Calculated properties

Task: estimate the DFT-PBE result for the Sr₂TiSnO₆ (100) surface (I4/m) (5.6 Å thin film) (remark: doubtful: it includes the strain energy of another functional's geometry).
Answer: surface energy 0.82 J m⁻²

Task: estimate the DFT (LDA) result for the theta-Al₂Cu (101) surface (I4/mcm) (3.8 Å thin film) (remark: doubtful: it includes the strain energy of another functional's geometry).
Answer: surface energy 1.38 J m⁻²

Task: estimate the SevenNet-0 (machine-learned potential) result for the (001) surface of ZrTiO4 (P2/c) (7.6 Å film).
Answer: surface energy 0.94 J m⁻²

Task: estimate the optB88-vdW result for the InAlNSb (112̄0) surface (P3m1) (7.8 Å thin film).
Answer: surface energy 0.31 J m⁻²

Experimentally, SiO2 (phase not stated) has a mean surface energy of 0.2577 J/m² (powder, filler surface in air, sum of dispersion and polar components, gravimetric wetting measurement).
Task: estimate the BKS (force field) result for the (110) surface of stishovite (silica) (11.8 Å thin film).
Answer: surface energy 2.92 J m⁻²

Q: What does DFT-PBEsol give for the (001) surface of InI (Cmcm) (7.0 Å film)?
A: The surface energy is 0.20 J m⁻².

Q: What does DFT-PBEsol give for the InGa₂PAs₂ (112̄0) surface (P3m1) (8.1 Å thin film)?
A: The surface energy is 0.58 J m⁻².

Q: What does DFT-PBE give for the (001) surface of ZrGeO4 (I41/a) (10.5 Å film) (remark: doubtful: it includes the strain energy of another functional's geometry)?
A: The surface energy is 0.80 J m⁻².

Q: What does DFT-PBE give for the calcium digermanide (112̄0) surface (P3̄m1) (18.3 Å thin film)?
A: The surface energy is 0.63 J m⁻².

Q: What does SevenNet-l3i5+D3(BJ) (machine-learned potential) give for the wurtzite indium nitride (101̄0) surface (9.2 Å thin film)?
A: The surface energy is 1.45 J m⁻².

Q: What does DFT (LDA) give for the NaAlSSe (112̄0) surface (R3m) (5.4 Å thin film)?
A: The surface energy is 0.68 J m⁻².

Q: What does SCAN give for the TaNbC₂ (112̄0) surface (P6̄m2) (9.2 Å thin film) (remark: doubtful: it includes the strain energy of another functional's geometry)?
A: The surface energy is 2.36 J m⁻².